Calculated properties

orthorhombic Ba1 H4 Pt1 (#71)
functional: DFT (PBEsol)
mean electron mass: 0.30 electron masses

tetragonal Ge2 Mo1 Ni1 (#99)
functional: DFT (PBEsol)
energy of formation: 0.03 eV per atom

tetragonal Pd1 Sc2 Zn1 (#123)
functional: MACE-MPA-0 (machine-learned potential)
volume: 18.4 Å³ per atom

tetragonal Al1 In2 Ti3 (#123)
functional: AM05
volume: 17.5 Å³ per atom

rhombohedral magnesium bromide (#166)
functional: rVV10
lowest optical phonon at the zone centre (negative if imaginary): 89.46 cm⁻¹

tetragonal Ir1 Pt10 Rh1 (#139), (001) in-plane biaxial strain of -1.5%
functional: r2SCAN meta-GGA
volume: 14.9 Å³ per atom

trigonal Sc3 Se1 Te2 (#164), -3% axial strain in the [0001] direction
functional: r2SCAN meta-GGA
remark: without LO-TO splitting
top optical phonon: 233 cm⁻¹

rhombohedral As1 Br1 Sr2 (#166), (0001) in-plane biaxial strain of +2.4%
functional: PBE0
theoretical smallest direct gap: 2.715 eV

anhydrite (calcium sulphate), +1.6% axial strain in the [100] direction
functional: HSE06 hybrid DFT
theoretical band gap: 8.04 eV

tetragonal Ga4 Sc1 Ta2 (#139)
functional: DFT (PBEsol)
bulk modulus: 138 GPa

monoclinic Mg3 O4 V1 (#13)
functional: WC
theoretical band gap: 1.02 eV

monoclinic La1 Na2 Te4 Y1 (#10)
functional: DD-RSH-CAM
theoretical band gap: 2.23 eV